PET-MAD-S 1.6 (machine-learned potential) gives Ga$_{4}$Al$_{3}$N$_{5}$P$_{2}$ (Cm) a G$_{VRH}$ of 81.46 GPa, a Young's modulus E in the Hill approximation of 205.1 GPa, a polycrystalline Poisson's ratio ν (Hill average) of 0.259, a Vickers hardness H$_{V}$ from an empirical formula of 12.30 GPa, a polycrystalline longitudinal sound velocity of 7.530 km/s and a speed of sound (shear waves, polycrystal) of 4.295 km/s.
HSE06 predicts that CaZrSb$_{2}$ (R3m) has a wavenumber of the lowest-lying optical phonon at the Brillouin zone centre (negative if imaginary) of 112.7 cm⁻¹.